1. Al4Ga3Zn (Imm2): DFT-r2SCAN (remark: doubtful: it includes the strain energy of another functional's geometry) formation energy 0.11 eV/atom
2. chalcopyrite MgSiAs2 (I-42d), -3% biaxial strain in the (110) plane: DFT-r2SCAN strain normal to the (110) plane 2.738 %
3. LaCa2C2 (R-3m): r2SCAN+rVV10 density of states within about 0.2 eV of the Fermi level 1.529 states/eV per atom
4. SrSbPO6 (P312), on the lattice of SrSbAsO6: DFT-PBEsol static dielectric constant 11.2
5. Al2NP (R3m), at 7.5 GPa: SevenNet-l3i5 (machine-learned potential) volume 13.9 Å³/atom
6. NaHS (I4/m): DFT-HSE06 volume 17.9 Å³/atom
7. YHBrI (P63mc), at 2 GPa: GW (G0W0 from HSE06) calculated smallest direct gap 5.104 eV
8. In4SeS3 (Cm): SCAN+rVV10 (remark: doubtful: the cell isn't fully relaxed) hole mass (harmonic mean over directions) 0.288 m_e
9. B2Al2N3As (Pmm2): SevenNet-l3i5 (machine-learned potential) (remark: doubtful: it relaxed to a cell whose proportions differ from the given one's by over 8%) volume 10.2 Å³/atom
10. AcAg2BSe2S2 (C2): DFT-PBEsol transverse speed of sound in a polycrystal 1.929 km/s, elastic Debye temperature 234.9 K
11. A15 AuV3, +2.4% biaxial strain in the (001) plane: DFT-r2SCAN lowest optical phonon at the zone centre (negative if imaginary) 65.58 cm⁻¹
12. Ca2Cu4Te3Se (Cm), at 3 GPa: DFT-HSE06 calculated band gap 1.71 eV
13. Co3Cr (Pm-3m), on the lattice of CrPd3: optB86b-vdW net magnetic moment 1.02 μB/atom
14. CuTi5 (Cmmm): PET-MAD-S 1.6 (machine-learned potential) (remark: without LO-TO splitting) highest zone-center phonon frequency 247 cm-1
15. InCs4F5 (I4): DFT-PBEsol formation energy -2.44 eV/atom
16. SnMnF6 (Fm-3m): AM05 (remark: not the ground state; without LO-TO splitting) highest zone-center phonon frequency 518 cm-1
17. Zn6MgO7 (R3m): DFT-r2SCAN hole mass (harmonic mean over directions) 0.714 m_e
18. Mg2YSbO6 (R-3): r2SCAN+D3(BJ) volume 12.4 Å³/atom
19. ScNi4Ag (F-43m): DFT-HSE06 calculated band gap 0.00 eV
20. Au2CaBa (P4/mmm): LAK volume 29.6 Å³/atom
21. AlZnBTe4 (I-4): DFT-PBEsol shear modulus (Hill average) 21.15 GPa, Young's modulus (Hill average) 54.20 GPa, elastic constant C11 64.40 GPa, elastic constant C12 19.31 GPa, elastic constant C13 37.16 GPa
22. ZnNi2V2O8 (Cmce): DFT-PBEsol volume 10.5 Å³/atom
23. TaHfSi (P4/nmm): DFT-HSE06 (remark: without LO-TO splitting) highest zone-center phonon frequency 370 cm-1
24. AgLi3Ba4P4 (Imm2): AM05 (remark: doubtful) mean electron effective mass 0.40 m_e
25. SnZnTi2 (I-4m2): DFT-r2SCAN lowest optical phonon at the zone centre (negative if imaginary) 112.4 cm⁻¹, resistivity from phonons at 300 K (in the basal plane) 61.77 μΩ cm, resistivity from phonons at 300 K (along c) 45.33 μΩ cm, electron-phonon coupling constant λ 0.282, electrons' mean free path at 300 K 5.278 nm
26. Sc4HfTiIn6 (I4/mmm), +2.25% biaxial strain in the (001) plane: optB86b-vdW density of states within about 0.4 eV of the Fermi level 0.922 states/eV per atom, largest spin moment on one atom 0.000 μB
27. GaIn2AsSb2 (Imm2): PET-MAD-S 1.6 (machine-learned potential) shear modulus (Hill average) 24.75 GPa, Young's modulus (Hill average) 63.27 GPa, Poisson's ratio (Hill average) 0.278, Vickers hardness (empirical estimate) 3.737 GPa, longitudinal speed of sound in a polycrystal 3.794 km/s, transverse speed of sound in a polycrystal 2.103 km/s
28. HfCd2O4 (C2/m), +1.5% biaxial strain in the (001) plane: r2SCAN+rVV10 calculated band gap 2.25 eV
29. Al2InScN4 (P-4m2): DFT-PBEsol lowest optical phonon at the zone centre (negative if imaginary) 116.1 cm⁻¹, mean electronic relative permittivity 5.979, mean lattice thermal conductivity at 300 K 59.23 W/(m K), lattice thermal conductivity across the c axis at 300 K 76.74 W/(m K), lattice thermal conductivity along the c axis at 300 K 24.20 W/(m K), mean lattice thermal conductivity at 300 K with a single isotope of each element 59.44 W/(m K)
30. ZnLa2Ca (P4/mmm), +0.8% biaxial strain in the (100) plane: DFT-r2SCAN volume 34.3 Å³/atom
31. RbMgH2F (P4/mmm), +0.75% uniaxial strain along [110]: SOGGA11 energy relative to the unstrained cell 0.012 meV/atom, uniaxial stress, positive in tension 0.397 GPa
32. GaIn2PSb2 (I-4m2): DFT (LDA) volume 28.7 Å³/atom